DFT results

| compound | symmetry | case | theory | remark | result |
|---|---|---|---|---|---|
| amorphous SiO2 with 4.1 OH per nm², carrying the product of O-H* + Mo(PhEt)2 → O-Mo(PhEt)(PhEt·H)* | - | reaction Mo(PhEt)(PhEt·H)* + H2 → Mo(PhEt·H)(H2)* + PhEt (with the co-reactant's H-H bond parted), 1.45 nm² cell | r2SCAN+rVV10 | not checked against measurements; one patch of a glass that a learned potential made; the precursor's own reaction is doubtful; the slab has a lower form | overall reaction energy, separated reactants to separated products (annealed surface) 1.37 eV |
| amorphous InGaZnO4 (cooled at 270 K/ps) | - | Zn atom (bonded to 4 O; 3.94 Å from the defect) at an O vacancy (charge 0; the missing O was bonded to 2 Ga and 1 Zn; nearest metals Zn at 1.6 Å, Ga at 1.8 Å, Ga at 1.8 Å, Zn at 3.2 Å and In at 3.4 Å) | HSE06 on r2SCAN geometries | such values missed their lab check; a learned potential made the glass | electric quadrupole interaction constant C_Q(⁶⁷Zn) -19.6 MHz |
| clean (0001) facet of Ru | - | reaction toluidine → C7H8N* + H* (by C-H scission; toluidine = p-toluidine), supercell area 1.01 nm², p<sub>gas</sub> = 10 Pa | transition-state theory on rev-vdW-DF2//r2SCAN+rVV10 | this method missed its lab check on sticking probabilities | Arrhenius activation energy at 250 °C, relative to the adsorbed state 0.67 eV; log10(k/s⁻¹) from the adsorbed state at 250 °C 6.8; log10 of the rate constant of the reverse reaction in s⁻¹ at 250 °C 6.5; log10 of the probability of reaction per gas-surface collision at 250 °C 0.0 |
| gaseous SiCl(NH3) | - | name: amminechlorosilicon | B2GP-PLYP-D3(BJ)//ωB97X-D3(BJ) | not checked against measurements | vertical ionisation energy (VIE) 6.28 eV; adiabatic ionization energy 6.13 eV; adiabatic electron affinity for forming the anion as weakly bound fragments 0.54 eV; vertical detachment energy (VDE) of the anion as a loosely bound fragment complex 1.55 eV |
| Al in place of Hf at the 180° domain wall on (010) in polar orthorhombic (Pca21) HfO2 | - | with the tetragonal pattern reversed and the polar layers in register, which is locally Pbca, at +1% biaxial strain across the polar axis, charge -1, defect at (0, 0, 0) of the non-polar parent's cell, one defect per 53 Å² of wall, wall moving with oxygen crossing the cation plane | HSE06 on r2SCAN+rVV10 geometries | not checked against measurements; uncorrected for its images' field, which can attract the wall | E<sub>a</sub> for the wall step through the defect, easier direction 0.677 eV; domain-wall step barrier through the defect, harder direction 0.981 eV; E<sub>a</sub> for domain-wall motion past the defect (overall, easy direction) 1.330 eV; E<sub>a</sub> for domain-wall motion past the defect (overall, hard direction) 1.331 eV |
| Si(111), with one H on each top Si atom | - | etch step (*Si)3Si(OH) + H2O(g) + H2O(g) → (*Si)2Si(OH)2 + *SiH + H2O(g) (H2O breaking the Si-Si back bond, with a second H2O as the proton's relay), 1.15 nm² cell | transition-state theory on HSE06-D3(BJ)//r2SCAN+rVV10 with a ωB97M-V cluster correction | r2SCAN+rVV10 missed its lab check on barriers | log₁₀ of the surface reaction rate constant k (s⁻¹) from the adsorbed state at 25 °C -31.8; log₁₀ of the surface reaction rate constant k (s⁻¹) from the adsorbed state at 250 °C -13.7; log₁₀ of the surface reaction rate constant k (s⁻¹) from the adsorbed state at 600 °C -4.1 |
| polar Pca2₁ phase of Hf<sub>0.5</sub>Zr<sub>0.5</sub>O<sub>2</sub> with 12.5 cat.% Er and compensating vacancies on 3.12% of O sites | - | zero external stress, single Hf<sub>14</sub>Zr<sub>14</sub>Er<sub>4</sub>O<sub>62</sub> SQS cell, concerted ferroelectric switching by O migration across the cation layers via Pbcm | DFT-PBEsol | the same calculation in r2SCAN+rVV10 missed its lab check; real films switch at far lower fields | homogeneous-switching coercive field from the path's steepest slope, forward 23.0 MV/cm; backward intrinsic coercive field (maximum-slope estimate from the switching path) 29.0 MV/cm |
| reaction of adsorbed Al(CH<sub>3</sub>)<sub>3</sub>Cl with adsorbed MoCl<sub>3</sub> to form adsorbed Al(CH<sub>3</sub>)<sub>2</sub>Cl and Mo(CH<sub>3</sub>)Cl<sub>3</sub> on Mo(111) | - | - | harmonic transition-state theory on r2SCAN+rVV10//rev-vdW-DF2 | the same calculation in rev-vdW-DF2 missed its lab check on barriers; the barrier may be far too high, as the path may not begin at the reactant's lowest pose; only an estimate, as no saddle converged | log10 of the forward rate coefficient in s⁻¹ per surface site at 200 °C, for unit coverages of the reactants -14.2; log10 of the forward rate coefficient in s⁻¹ per surface site at 300 °C, for unit coverages of the reactants -9.5; log10 of the forward rate coefficient in s⁻¹ per surface site at 400 °C, for unit coverages of the reactants -6.2; log10 k<sub>b</sub> (s⁻¹ per site, unit coverages) at 300 °C -19.1 |
| HfZrO<sub>4</sub> | P2<sub>1</sub> | P<sub>i</sub> defect, alloy with an ordered atomic arrangement | DD-RSH-CAM | a lower state may be missing; this method missed its lab check | E(3+/+) - E<sub>VBM</sub> 4.22 eV; E<sub>CBM</sub> - E(3+/+) 2.53 eV; E(+/-) - E<sub>VBM</sub> 4.47 eV; E<sub>CBM</sub> - E(+/-) 2.27 eV |
| Si–N bond cleavage by aqueous HF<sub>2</sub>⁻ in the silicon nitride cluster model Si(NHSiH<sub>3</sub>)<sub>3</sub>-NH<sub>2</sub> | - | 3 additional explicit H₂O, etchant at 1 mol L⁻¹, associative reaction path | ωB97M-V/SMD//B3LYP-D4 | this method missed its lab check; ωB97M-V's Si-N barriers are far below those from measured etch rates | gas-phase electronic energy component of the Gibbs free energy of activation at 25 °C -35.2 kJ/mol; continuum solvation contribution to ΔG‡ at 25 °C -11.3 kJ/mol; ΔZPE‡ at 25 °C 23.1 kJ/mol; thermal enthalpy component of the free energy barrier at 25 °C -2.3 kJ/mol; −TΔS‡ at 25 °C 60.1 kJ/mol |
| m-HfO<sub>2</sub> | - | Mg<sub>Hf</sub>-V<sub>O</sub> associate, charge +1, spin 1/2, on the O site with 3 Hf at a mean 2.08 Å, about C1 symmetry, nucleus: O with 3 Hf at 2.04 to 2.17 Å, 2.58 Å from the atom with the most spin | DFT-HSE06 | this charge is never the stable one; the sign means little, as η is near 1 | e²qQ/h for ¹⁷O 1.52 MHz; EFG asymmetry (V<sub>xx</sub> − V<sub>yy</sub>)/V<sub>zz</sub> 0.93 |
| rock-salt TiN | Fm-3m | Rh<sub>Ti</sub> defect | RPBE | not checked against measurements | one third of the trace of the isotropic elastic dipole tensor, Tr(P)/3 (positive if the defect expands the lattice) 3.5 eV |
| thermal ALD of Ir on Ir(211) using IrF<sub>6</sub> and SiH<sub>4</sub> | - | doses: 10 Pa for 2 s then 100 Pa for 10 s, with 5 s purges | a mean-field microkinetic model on optB88-vdW//rev-vdW-DF2 (worse than guessing on published processes) | this model missed its lab check; every site acts as a step edge in the model; some by-products' volatility is assumed; near this end, the outcome rests on a by-product's vapour pressure, which is very unsure | T<sub>min</sub> of the ALD window (scan range 50–400 °C) 50 °C |
| one H sitting in an O vacancy of amorphous In-Zn oxide having In:Zn = 1:1 | - | - | DD-PBE0 | a learned potential made the glass; not checked against measurements; only 9 of 21 sites gave a value; in r2SCAN it would probably ionise first at some sites | standard deviation among sites of the lowest barrier to a single H jump between cations, q = +1 0.50 eV |
| H interstitial in amorphous In-Ga-Zn-O (In:Ga:Zn = 5:1:6) | - | per-site values, averaged | DD-PBE0 | a learned potential made the glass; not checked against measurements; some of its traps are shallow in r2SCAN, and may ionise in a larger cell | E<sub>CBM</sub> - E(+/-) -0.49 eV; position of the +1/-1 charge-state transition below the conduction band bottom, once each charge state has taken any downhill hop -0.48 eV |
| TaC/Al<sub>0.75</sub>Sc<sub>0.25</sub>N/TaC stack in short circuit ((0001)-oriented wurtzite film, Ta-terminated (111) electrodes) | - | monodomain ordered-alloy ferroelectric (zigzag minority-cation chains) 8 cation layers thick, B1 TaC constrained to its in-plane lattice, abrupt interfaces | spin-polarized r2SCAN+rVV10 on geometries relaxed without spin | the same calculation in r2SCAN+rVV10 missed its lab check; includes any change in the interface's bonding | ΔΦ<sub>B</sub> for electrons (P away from electrode − P toward electrode) 0.91 eV |